Computed values

We ran HSE06 hybrid DFT on RbCdAs (space group P63/mmc) and found that its calculated energy band gap is 0.41 eV.